{"compound": "a single Ni adatom on Cu(100)", "method": "r2SCAN+rVV10", "remark": "this method missed its lab check on metal adatoms", "adsorption energy from the free atom (negative if bound) [eV]": -3.425}
{"compound": "single Mo adatom on Ru(0001) with Ti in a quarter of its top layer", "method": "PBEsol", "remark": "the same calculation in r2SCAN+rVV10 missed its lab check on metal adatoms; the added element's arrangement is assumed", "adsorption energy from the free atom (negative if bound) [eV]": -6.577}
{"compound": "isolated Cu adatom on Ir(111) under 3% biaxial compressive strain", "method": "PBEsol", "remark": "the same calculation in r2SCAN+rVV10 missed its lab check on metal adatoms", "adsorption energy from the free atom (negative if bound) [eV]": -3.484}
{"compound": "single Ru adatom on Mo(110) with Si in a quarter of its top layer", "method": "PBEsol", "remark": "the same calculation in r2SCAN+rVV10 missed its lab check on metal adatoms; the added element's arrangement is assumed", "adsorption energy from the free atom (negative if bound) [eV]": -6.936}
{"compound": "Rh adatom on Ir(2 ML)/Rh(111), pseudomorphic", "method": "RPBE", "remark": "the same calculation in r2SCAN+rVV10 missed its lab check on metal adatoms; the added element's arrangement is assumed", "adsorption energy from the free atom (negative if bound) [eV]": -4.063}
{"compound": "single aluminum atom on the (0001) face of cobalt", "method": "r2SCAN+rVV10", "remark": "this method missed its lab check on metal adatoms", "adsorption energy from the free atom (negative if bound) [eV]": -3.920}
{"compound": "a single Cu adatom on W(110) with Zr in a quarter of its top layer", "method": "PBEsol", "remark": "the same calculation in r2SCAN+rVV10 missed its lab check on metal adatoms; the added element's arrangement is assumed", "adsorption energy from the free atom (negative if bound) [eV]": -3.967}
{"compound": "lone Mo adatom on F/Si(111) with every first-layer Si atom bearing one F", "method": "r2SCAN+rVV10", "remark": "this method missed its lab check on metal adatoms; the adatom is metastable, as it's lower once it enters or rearranges the surface; functionals disagree on its spin; an idealized termination", "adsorption energy from the free atom (negative if bound) [eV]": -1.986}
{"compound": "lone cobalt adatom on a pseudomorphic Ru monolayer film on Ta(110)", "method": "PBEsol", "remark": "the same calculation in r2SCAN+rVV10 missed its lab check on metal adatoms; it's partly embedded in the top layer; functionals disagree on its spin; the clean slab's structure differs between functionals; the added element's arrangement is assumed", "adsorption energy from the free atom (negative if bound) [eV]": -5.564}